Simulation summary

| Formula | Symmetry | Case | Theory | Result |
|---|---|---|---|---|
| MoCo3 | P4/mmm, tetragonal | - | PBEsol | mass density 9.812 g/cm3; mean nearest-neighbour distance 2.478 angstrom; unit cell dimension a 2.580 angstrom; lattice constant c 13.87 angstrom; average nearest-neighbor distance at the 8-coordinate Mo site 2.586 angstrom |
| TiSnPt2S8 | C2/m, monoclinic | -0.8% [001] uniaxial strain | r²SCAN | largest Pt–ligand distance in the first coordination shell 2.409 angstrom; ⟨ε⊥⟩ 0.184 % |